Computed values

At the DFT (r2SCAN) level, chalcopyrite BeN2Sn shows a formation enthalpy of -0.43 eV/atom.
At the DFT (r2SCAN) level, Ta2Tc (I4/mmm) shows a ρλ figure of merit along the worst transport axis of 20.7 ×10⁻¹⁶ Ω m².
According to r2SCAN+rVV10, HfSe6Zr2 (P-3m1, #164) has a K of 28.9 GPa.
At the DFT (r2SCAN) level, K3O8P2Pr (P21/m, #11) shows a shear modulus μ of 24.6 GPa, a Young's modulus E of 64.5 GPa, a Poisson's ratio of 0.31, a ρ_calc of 3.68 g/cm^3, a K of 56.0 GPa and a universal elastic anisotropy index of 1.9.